compound & space group & method & result \\
\hline
Co3Al4 & R-3m & r²SCAN & Co 3d electron count per atom (filled states) 8.0; Co 3d-band center vs. E$_{F}$ (occupied states) -2.42 eV; Al 3p electron count per atom (filled states) 2.3; Al 3p-band center vs. E$_{F}$ (occupied states) -4.56 eV \\
UOBr & R$\bar{3}$m & r2SCAN+rVV10 & CIELAB lightness L* 49; CIELAB a* 8; CIELAB b* 16; chroma (C*$_{ab}$) 18 \\
Tl$_{3}$NpSn$_{2}$Se$_{6}$ & C2/m & r2SCAN+rVV10 & calculated band gap 0.0 eV \\
LaRhIrGa2 & P4/nmm & r²SCAN & bare plasma frequency ω$_{pl}$ 3.72 eV; root mean square (RMS) electron velocity on the Fermi surface 4.77 ×10⁵ m/s; ρ·λ 17.8 ×10⁻¹⁶ Ω m²; smallest principal plasma frequency 2.71 eV; maximum plasma energy ħω_p 4.13 eV; ρ$_{0λ}$ along the best axis 14.5 ×10⁻¹⁶ Ω m² \\